DFT results

[DD-PBE0 on r2SCAN geometries] single interstitial Ni atom in a-AlN, charge state -1, EF at midgap, averaged over the lowest-energy site of each cell (remark: not checked against measurements; a learned potential made the glass; charge or spin leaves the guest in some cells): solution energy relative to an isolated Ni atom = -1.53 eV
[LDA] anatase cell of 16 TiO2 units with 3 V and 1 Li occupying Ti positions, lowest-energy configuration found, zero stress, space group P1, axes of the ideal anatase cell with a ≤ b (remark: not checked against measurements): a = 3.729 Å, lattice parameter b = 3.750 Å, lattice constant c = 9.344 Å, formula-unit volume = 32.67 Å³, maximum angular distortion of the unit cell from 90° = 0.5 degrees
[r2SCAN] CoSi (space group P213), B20 structure, in shear on (001) along [110], other stresses relaxed (remark: this method missed its lab check): theoretical shear strength normalised by the shear modulus = 0.173
[transition-state theory with Eckart tunneling on r2SCAN-D4//ωB97X-D3(BJ)] bimolecular gas-phase insertion step SiF2 + Sn(CH3)4 → Sn(SiF2CH3)(CH3)3 (remark: the same calculation in ωB97M-V missed its lab check on rates; may be far slower at low pressure): log10 of the high-pressure-limit rate constant (cm³ molecule⁻¹ s⁻¹) at 100 °C = -21.9, log10 of the high-pressure-limit rate constant (cm³ molecule⁻¹ s⁻¹) at 200 °C = -20.3, log10 of the high-pressure-limit rate constant (cm³ molecule⁻¹ s⁻¹) at 300 °C = -19.2, log10 of the high-pressure-limit rate constant (cm³ molecule⁻¹ s⁻¹) at 400 °C = -18.4
[HSE06] HfZrO4 (hafnium zirconate) (space group Pc), Pt-on-Hf substitution, polar orthorhombic phase, Hf and Zr in alternate (001) planes, charge +1, spin 1/2, about C1 symmetry, nucleus: O with 1 Pt at 1.97 Å and 2 Zr at 2.06 to 2.22 Å, 2.91 Å from the atom with the most spin: isotropic hyperfine parameter a for ¹⁷O = -6.24 MHz, electron–nuclear dipolar coupling constant T for ¹⁷O (A∥ = A_iso + 2T) = -5.55 MHz, ¹⁷O quadrupole coupling constant = -8.18 MHz, ηQ = 0.43, spin density integrated over the atom's Voronoi cell = 0.028 electrons, PAW-sphere s spin population of the atom = 0.001 electrons
[r2SCAN+rVV10//rev-vdW-DF2] solid Cu3(C11H24N3)2(NMe2) (C11H24N3 has SMILES CN(C)C(=NC(C)(C)C)[N-]C(C)(C)C), crystalline molecular solid, P21/c symmetry, primitive-cell Z = 4 (remark: the same calculation in rev-vdW-DF2 missed its lab check on differences between like compounds): static-lattice sublimation energy = 156.2 kJ/mol, subl. enthalpy (298 K, ΔE_static − 2RT approximation) = 151.2 kJ/mol
[HSE06-D3(BJ)//r2SCAN+rVV10] α-cristobalite SiO2(101) with 4.9 single silanols per nm², reaction Zn-O-H* + Ti(OMe)4 → Zn-O-Ti(OMe)3* + MeOH (next cycle's ligand exchange; following O-H* + ZnMe2 → O-ZnMe* + CH4 and then O-ZnMe* + H2O → O-Zn(OH)* + CH4; the grafted Zn is bonded to one O and one OH of the surface), 1.63 nm² cell: theoretical gap between the highest occupied and lowest unoccupied levels of the unreacted thin slab (surface states included) = 6.74 eV, position of the slab's highest filled level on the vacuum scale prior to the reaction step = -8.38 eV, position of the initial slab's lowest empty electronic state relative to E_vac = -1.64 eV, theoretical E_gap (thin slab, incl. surface states, TS) = 5.06 eV, theoretical thin-slab band gap including surface states after the reaction and removal of any gaseous product = 5.85 eV, highest occupied level of the slab relative to the vacuum level after the reaction and removal of any gaseous product = -7.50 eV
[r2SCAN+rVV10] Mg-substituted m-phase Hf0.75Zr0.25O2 (P21/c) with a Mg cation fraction of 3.12% and a compensating O-vacancy fraction of 1.56%, fully relaxed Hf23Zr8MgO63 supercell, one special quasi-random structure: average effective coordination number of Mg = 5.7, average first-shell bond length of Mg = 2.109 Å, average effective coordination number of Hf = 6.7, average first-shell bond length of Hf = 2.125 Å, average effective coordination number of Zr = 6.6, average first-shell bond length of Zr = 2.131 Å
[PBE0-D3(BJ)//ωB97X-D3(BJ)] gas-phase silylation MoH2Cp2 + Si2Cl6 → MoH(SiCl3)Cp2 + SiHCl3 (remark: not checked against measurements; part of the path wasn't followed, so the barrier may be higher): enthalpy of activation at 298 K (singlet pathway, from separated reactants) = 60.9 kJ/mol
[optB88-vdW//rev-vdW-DF2] chd adsorbed on Rh(111) precovered with 1.9 (EtCp) per nm², 1.57 nm² cell, chd: 1,3-cyclohexadiene (remark: the same calculation in rev-vdW-DF2 missed its lab check on clean surfaces): ΔE_ads (negative for stable adsorption) = -2.02 eV
[PBEsol] TiN (space group Fm-3m), ordered alloy with Mo on 1 of 8 Ti sites, neutral Ti7MoN8 cell of symmetry Fm-3m, in tension along [100], other stresses relaxed: tensile stress (true) at 1% extension = 5.90 GPa, tensile stress (true) at 2.5% extension = 13.4 GPa, tensile stress (true) at 5% extension = 23.2 GPa, tensile stress (true) at 7.5% extension = 29.8 GPa, tensile stress (true) at 10% extension = 33.6 GPa, tensile stress (true) at 12.5% extension = 35.3 GPa
[PBEsol ΔSCF on r2SCAN+rVV10 geometries] Ir(111), with a quarter layer of O in fcc hollows (2×2), C atom (bonded to 2 H and O, and to Ir of the surface) of intact adsorbed HCHO, coverage 0.98 per nm² (remark: at best metastable, as a reacted form is lower): C 1s binding energy (referenced to the Fermi level, calibrated to one measured line) = 284.42 eV
[ωB97M-V/SMD//B3LYP-D4] acid-hydrolytic rupture of the Si–N linkage of SiF3-N(SiH3)2 (a molecular model of silicon nitride) by H3O⁺ in aqueous media, 2 additional explicit H₂O, etchant at 1 mol L⁻¹, associative reaction path (remark: this method missed its lab check): electronic energy of adduct INT3 minus the sum of the electronic energies of the isolated reactants = -40.1 kJ/mol, TS4 electronic energy relative to infinitely separated reactants (Si-N bond scission) = -21.3 kJ/mol, ΔEel(separated reactants → product complex) = -59.3 kJ/mol
[r2SCAN] cassiterite (tin(IV) oxide), vanadium-on-Sn substitution, overall spin moment 0 μB when the defect charge is +1, 1 μB when it is 0 (remark: such values missed their lab check): reorganization energy in charge state +1, from the optimized geometry of charge state 0 = 0.72 eV, Huang–Rhys S of the final charge state +1 after a vertical transition at the geometry of charge state 0 = 14, effective phonon frequency ħΩ for charge state +1 in the +1/0 configuration coordinate diagram = 43 meV, reorganization energy in charge state 0, from the optimized geometry of charge state +1 = 0.75 eV, Huang–Rhys S of the final charge state 0 after a vertical transition at the geometry of charge state +1 = 14, effective phonon frequency ħΩ for charge state 0 in the +1/0 configuration coordinate diagram = 43 meV
[r2SCAN] MoN (molybdenum mononitride) (space group Pnma), Hf diffusing by the vacancy mechanism, substituting for Mo, with an Mo vacancy partner, cell setting b < c < a (remark: this method missed its lab check; the perfect host can distort, which makes this less sure; a structure wasn't relaxed in its final electronic state): Ea for diffusion at constant cv = 2.46 eV
[HSE06] InAlP2 (space group P-4m2), Rh-on-In substitution: lowest value of q among the stable charge states = -2 e